orthorhombic ZrNbO4F (P222_1, #17) | HSE06 hybrid DFT | computed min. direct gap 4.74 eV | computed band-gap energy (incl. SOC) 4.69 eV
monoclinic Sr2GeS4 (P2_1/m, #11) | HSE06 hybrid DFT | computed min. direct gap 3.48 eV | computed band-gap energy (incl. SOC) 3.41 eV
orthorhombic Li3RhH6 (Pnma, #62) | r2SCAN meta-GGA | computed min. direct gap 3.14 eV
monoclinic Ag5Cl2F3 (C2/m, #12) | HSE06 hybrid DFT | computed min. direct gap 1.91 eV | computed band-gap energy (incl. SOC) 1.66 eV
Cs2RbEuF6 (P21/c) | HSE06 hybrid DFT | computed min. direct gap 5.30 eV
monoclinic Cs3NaAg2Bi2 (Pm, #6) | HSE06 hybrid DFT | computed min. direct gap 1.27 eV | computed band-gap energy (incl. SOC) 0.80 eV | computed smallest direct gap including spin–orbit coupling (SOC) 0.99 eV
triclinic C24H27NO6 (P1, #1) | r²SCAN+rVV10 | computed min. direct gap 2.93 eV
CsCrBr3 (C2/c) | r²SCAN+U+rVV10 | computed min. direct gap 1.33 eV
TlBr3 (R-3) | HSE06 hybrid DFT | computed min. direct gap 2.53 eV | computed band-gap energy (incl. SOC) 2.28 eV | computed smallest direct gap including spin–orbit coupling (SOC) 2.39 eV
monoclinic C7H6CdN4S2 (P2_1/c, #14) | r²SCAN+rVV10 | computed min. direct gap 2.81 eV
monoclinic K2AcBiTe4 (P2/m, #10) | HSE06 hybrid DFT | computed min. direct gap 2.17 eV | computed band-gap energy (incl. SOC) 1.31 eV | computed smallest direct gap including spin–orbit coupling (SOC) 1.47 eV
tetragonal BaMg2As2 (I4/mmm, #139) | HSE06 hybrid DFT | computed min. direct gap 1.71 eV | computed band-gap energy (incl. SOC) 1.09 eV
monoclinic Sn2P2S6 (C2/m, #12) | HSE06 hybrid DFT | computed min. direct gap 1.83 eV | computed band-gap energy (incl. SOC) 1.62 eV | computed smallest direct gap including spin–orbit coupling (SOC) 1.81 eV
K2SrNb6F18 (R-3) | r2SCAN meta-GGA | computed min. direct gap 1.64 eV
monoclinic C8H8CuN10O4 (P2_1/c, #14) | HSE06 hybrid DFT | computed min. direct gap 3.55 eV
rhombohedral CaMn2ZrO6 (R3, #146) | HSE06 hybrid DFT | computed min. direct gap 1.79 eV